First-principles data

Compound, Space group, System, Functional, Result
Ta2AlC, P63/mmc, "Pt migration by the vacancy mechanism, on Al's site, paired with a vacancy of Al", DFT (r2SCAN), Pt magnetic moment at the saddle point 0 μB; relaxation volume at the saddle point 3.4 Å3; shortest Pt–Al separation in the transition-state geometry 2.76 Å; shortest Pt–Ta separation in the transition-state geometry 2.80 Å
ZrC (zirconium(IV) carbide), "Fm-3m, no. 225", "vacancy-mediated migration of Pt, on C's site, paired with a vacancy of C", DFT (r2SCAN), μ(Pt) in the lowest-energy state 0 μB; ground-state relaxation volume 17.6 Å3; shortest Pt-Zr distance in the lowest-energy state 2.52 Å